Within r2SCAN+rVV10, the (0001) surface of InGeSe (R-3m) is found to have a specific surface energy of 0.1 J/m².
the ordered Cd0.25Zn0.75GeN2(100) surface (P1) was studied in r2SCAN+rVV10, where its specific surface energy equals 1.9 J/m².
Within DFT (r2SCAN), the Ag1 In1 Mg2 S4(11-2) surface (Cm) is found to have a specific surface energy of 0.5 J/m².
Within DFT-PBEsol, the Cu1 In3 Zr5(11-20) surface (P-62m) is found to have a specific surface energy of 1.8 J/m².
the ordered Mg0.25Zn0.75O(100) surface (Pmc21) was studied in DFT (r2SCAN), where its specific surface energy equals 1.3 J/m².
the Ta11 V4(101) surface (P42/mnm) was studied in DFT (r2SCAN), where its specific surface energy equals 2.7 J/m².
the Cr7 Nd8 O24 Y1(201) surface (P-1) was studied in DFT (r2SCAN), where its specific surface energy equals 1.4 J/m².
the Cu2 Mg1 S1 Se3 Si1(111) surface (Cm) was studied in DFT (r2SCAN), where its specific surface energy equals 0.5 J/m².
the Cd1 Ni2 O4(103) surface (I41/amd) was studied in r2SCAN+U+rVV10 (remark: may be polar), where its specific surface energy equals 1.4 J/m².
the Cu2 Ge1 S2 Se1(011) surface (Imm2) was studied in DFT (r2SCAN), where its specific surface energy equals 0.4 J/m².
Within r2SCAN+rVV10, the Ba1 Cu1 O5 Pr2(110) surface (P4/mbm) (remark: may be polar) is found to have a specific surface energy of 1.5 J/m².
Within DFT (r2SCAN), the (110) surface of chalcopyrite ZnSnAs2 (I-42d) is found to have a specific surface energy of 0.7 J/m².
the ordered AgGaSe0.5S1.5(20-1) surface (C2) was studied in DFT (r2SCAN), where its specific surface energy equals 0.4 J/m².
the Bi2 Br3 I6 K3(01-11) surface (P-3m1) was studied in r2SCAN+rVV10 (remark: perhaps lowered by a distortion), where its specific surface energy equals 0.1 J/m².
The (11-1) surface of Ca5Ti2N6 (C2/c) was studied in DFT (r2SCAN), where its specific surface energy equals 1.0 J/m².
the Ag3 P1 S4(120) surface (Pmn21) was studied in DFT (r2SCAN), where its specific surface energy equals 0.2 J/m².
the Mg3 S2 Se1(33-1) surface (Cc) was studied in r2SCAN+rVV10, where its specific surface energy equals 0.7 J/m².
the C1 Hf8 O32 Sn7(010) surface (Fmmm) was studied in DFT (r2SCAN) (remark: perhaps lowered by a distortion), where its specific surface energy equals 0.6 J/m².
Within DFT (r2SCAN), the Cu3 Ga5 Y2(101) surface (Ibam) is found to have a specific surface energy of 1.2 J/m².
the ordered Zr0.75Ti0.25SnO3(021) surface (Pm) was studied in DFT (r2SCAN) (remark: may be polar), where its specific surface energy equals 1.3 J/m².
Within r2SCAN+rVV10, the cubic perovskite CsCdBr3(310) surface (Pm-3m) is found to have a specific surface energy of 0.3 J/m².
Within DFT (r2SCAN), the Er1 Pt2 Si2(103) surface (I4/mmm) is found to have a specific surface energy of 1.2 J/m².
the O4 Ti1 V2(211) surface (Fd-3m) was studied in r2SCAN+U+rVV10 (remark: may be polar), where its specific surface energy equals 2.0 J/m².
the C2 Nb1 V3(010) surface (Imma) was studied in r2SCAN+rVV10, where its specific surface energy equals 3.0 J/m².
Within DFT (LDA), the ilmenite NaNbO3(10-14) surface is found to have a specific surface energy of 0.7 J/m².
Within DFT (r2SCAN), the Cu18 Mn1 P18 Sr17(11-20) surface (P3m1) is found to have a specific surface energy of 0.9 J/m².
Within r2SCAN+rVV10, the (211) surface of BaTiO3 (Amm2) is found to have a specific surface energy of 1.4 J/m².
Within DFT (r2SCAN), the B3 Mo1(20-25) surface (R-3m) is found to have a specific surface energy of 3.1 J/m².
the Ge2 Ni1 Zr1(101) surface (P4/nmm) was studied in DFT (r2SCAN), where its specific surface energy equals 1.6 J/m².
the Cu1 Ge3 Nd2(110) surface (Fmmm) was studied in DFT (r2SCAN), where its specific surface energy equals 1.0 J/m².
the Pa1 Zr2(10-11) surface (P-6m2) was studied in r2SCAN+rVV10, where its specific surface energy equals 1.7 J/m².
Within DFT (r2SCAN), the Ge3 Ni2 Sc1(114) surface (I4/mmm) (no spin) is found to have a specific surface energy of 1.3 J/m².